DFT results

According to r2SCAN, Tm2S3 (R-3c) has an average Bader volume of Tm of 14.6 Å^3 and an average Bader volume of S of 30.5 Å^3. According to r²SCAN+rVV10, ZrSbSe4 (C2/m) has an average Bader volume of Zr of 13.5 Å^3, an average Bader volume of Sb of 19.3 Å^3 and an average Bader volume of Se of 32.0 Å^3. According to r2SCAN, cubic Mn3S4 (Fd-3m) has an average Bader volume of Mn of 11.4 Å^3 and an average Bader volume of S of 24.6 Å^3. At the r2SCAN level, SrIrGa6 (P4/mmm) shows an average Bader volume of Sr of 19.0 Å^3, an average Bader volume of Ir of 23.6 Å^3 and an average Bader volume of Ga of 18.6 Å^3.